Calculated properties

LDA gives Hf1 N6 Nb1 Ta2 Ti2 (Pmm2, orthorhombic) (remark: doubtful: it includes the strain energy of another functional's geometry) a HfTi2Nb3N6–HfTi2Ta3N6 mixing energy (Pmm2 endmembers as reference) of -1.047 meV per atom.